First-principles data

Q: What does r2SCAN give for hydrogen interstitial (H_i) in amorphous InGaZnO₄ (q = +1, hydroxyl, d(O–Zn) = 1.91 Å, d(O–Ga) = 2.13 Å, d(O–In) = 2.31 Å, d(H···O) = 2.01 Å to the next O) (remark: a learned potential made the glass; this method's wavenumbers just missed their lab check)?
A: The O-H stretching mode frequency (harmonic) is 3467 cm^-1, the bond length d(O-H) is 0.979 Å and the net atomic charge of H from Bader analysis is 0.58 e.